DFT results

quartz (SiO2) (space group P3221, no. 154), point defect Hg(Si), total magnetic moment 1 μB for q = -1 and 0 μB for q = -2, metastable configuration at q = -1 by r2SCAN (remark: such barriers missed their lab check, and real ones can be far lower) -> electron capture barrier Eb (classical, CCD, initial charge state q = -1) 2.48 eV, ΔEb for e⁻ capture (Marcus), initial charge state -1 2.18 eV, Marcus hole-capture barrier, q = -2 1.55 eV
beta-Ga2O3, point defect C(i), total magnetic moment 1 μB for q = +1 and 0 μB for q = 0, metastable configuration at q = +1 by HSE06 (remark: one charge is never the lowest (negative U); such barriers missed their lab check, and real ones can be far lower) -> electron capture barrier Eb (classical, CCD, initial charge state q = +1) 0.00 eV, ΔEb for e⁻ capture (Marcus), initial charge state +1 0.00 eV
m-HfO2, Sn(Hf)–V(O) center, O site with Hf coordination number 3 and average bond distance 2.08 Å, supercell moment 0 μB for charge 0, 1 μB for charge -1 by DD-r2SCAN (remark: from an extrapolated curve; such barriers missed their lab check, and real ones can be far lower) -> electron capture barrier Eb (classical, CCD, initial charge state q = 0) 0.03 eV
β-Si3N4, B(Si)–H(i) center, total magnetic moment 0 μB for q = 0 and 1 μB for q = -1, metastable configuration at q = 0 by HISS (remark: a lower electronic state was found; one charge is never the lowest (negative U); the carrier changes its orbital on the way; one vibration describes it poorly; from an extrapolated curve; such barriers missed their lab check, and real ones can be far lower) -> electron capture barrier Eb (classical, CCD, initial charge state q = 0) 0.39 eV
corundum (Al2O3), point defect Au(i), total spin moment of 1 μB in the 0 charge state and 0 μB in the -1 charge state by HSE06 (remark: one charge is never the lowest (negative U); one vibration describes it poorly; such barriers missed their lab check, and real ones can be far lower) -> electron capture barrier Eb (classical, CCD, initial charge state q = 0) 0.62 eV, ΔEb for e⁻ capture (Marcus), initial charge state 0 0.19 eV, Marcus hole-capture barrier, q = -1 2.35 eV
m-ZrO2, point defect Ge(Zr), total spin moment of 1 μB in the +1 charge state and 0 μB in the 0 charge state by HISS (remark: the host also self-traps holes; such barriers missed their lab check, and real ones can be far lower) -> hole capture barrier Eb (classical, CCD, initial charge state q = 0) 0.01 eV, Marcus hole-capture barrier, q = 0 0.01 eV
InGaZnO4 (space group P2/m), Tc on Ga's site, with its cations ordered, net spin 2 μB at charge +2 and 3 μB at charge +1 by HSE06 (remark: such barriers missed their lab check, and real ones can be far lower) -> hole capture barrier Eb (classical, CCD, initial charge state q = +1) 0.12 eV
hexagonal La2O3 (space group P-3m1, no. 164), point defect H(i), total spin moment of 0 μB in the +1 charge state and 1 μB in the 0 charge state by DD-r2SCAN (remark: one charge is never the lowest (negative U); from an extrapolated curve; such barriers missed their lab check, and real ones can be far lower) -> electron capture barrier Eb (classical, CCD, initial charge state q = +1) 0.01 eV, ΔEb for e⁻ capture (Marcus), initial charge state +1 0.02 eV
diamond cubic Si (space group Fd-3m), Cu on Si's site, net spin 0 μB at charge -1 and 1 μB at charge -2 by HSE06 (remark: the spin is unsure; such barriers missed their lab check, and real ones can be far lower) -> electron capture barrier Eb (classical, CCD, initial charge state q = -1) 0.01 eV, ΔEb for e⁻ capture (Marcus), initial charge state -1 0.01 eV, Marcus hole-capture barrier, q = -2 1.67 eV
bixbyite In2O3, vanadium at the In position, In site with O coordination number 6 and average bond distance 2.19 Å, supercell moment 1 μB for charge +1, 2 μB for charge 0 by HISS (remark: the carrier changes its orbital on the way; such barriers missed their lab check, and real ones can be far lower) -> electron capture barrier Eb (classical, CCD, initial charge state q = +1) 0.01 eV, ΔEb for e⁻ capture (Marcus), initial charge state +1 0.00 eV
wurtzite GaN (space group P63mc), Pb on Ga's site, net spin 0 μB at charge +1 and 1 μB at charge 0 by r2SCAN (remark: such barriers missed their lab check, and real ones can be far lower) -> hole capture barrier Eb (classical, CCD, initial charge state q = 0) 0.82 eV
4H-SiC (space group P63mc, no. 186), point defect S(C), C_h site, net magnetic moment 0 μB when the charge is +2 and 1 μB when it is +1 by r2SCAN (remark: from an extrapolated curve; such barriers missed their lab check, and real ones can be far lower) -> electron capture barrier Eb (classical, CCD, initial charge state q = +2) 0.01 eV, ΔEb for e⁻ capture (Marcus), initial charge state +2 0.00 eV, Marcus hole-capture barrier, q = +1 1.26 eV